Calculated properties

HfLi$_{2}$Br$_{2}$I$_{4}$ (C2/m) by HSE06 → average Li-site bond length (5 nearest neighbors) 2.954 Å